{"compound": "Zr₆CI₁₂", "space_group": "R-3", "method": "SCAN0", "calculated energy separation between the highest filled and lowest empty states [eV]": 1.493}
{"compound": "AlTlPo₂ (101) surface", "space_group": "I4/mcm", "system": "d_slab = 5.4 Å", "method": "DFT-LDA", "calculated E_gap [eV]": 1.05}
{"compound": "ordered ScGa₂.₅Al₀.₅", "space_group": "Pbam", "system": "neutral Ga antisite on the Al site (Ga_Al), 32-atom supercell", "method": "HSE06 hybrid DFT", "near-Fermi-level density of states (DOS, window half-width ≈ 0.4 eV) [states/eV per atom]": 0.312}
{"compound": "Nb₈Ta", "system": "(100)-oriented film, approximately 10 Å thick", "method": "optPBE-vdW", "work function φ [eV]": 3.87}